Computed values

When a Ti_Hf center (site 2 of 2) in C6 Hf3 Nb1 Ta2 (P-3m1) (1 in 9) is calculated with r2SCAN+SOC (remark: doubtful: it includes the strain energy of another functional's geometry), the substitution energy is 0.3 eV. When a Be_Si center in β-molybdenum disilicide (1 in 18) is calculated with rVV10 (remark: doubtful: it includes the strain energy of another functional's geometry), the substitution energy is -0.3 eV. When a Pb_Al center in Al1 Cu3 Y2 Zn4 (P-4m2) (1 in 4) is calculated with r2SCAN+SOC (remark: doubtful: it includes the strain energy of another functional's geometry), the substitution energy is 0.7 eV. When a Zn_Al center (next to 4 Sb) in Al3 As2 In4 Sb5 (Cm) (1 in 9) is calculated with r2SCAN+SOC (remark: doubtful: it includes the strain energy of another functional's geometry), the substitution energy is 0.6 eV.